At the mBJ level, Ag₂HgPbS₂Te₂ [Aem2] shows a R at 589 nm of 24.67 %, an imaginary refractive index (589 nm) of 0.982, a n(193 nm) of 1.740 and an imaginary refractive index (193 nm) of 1.672.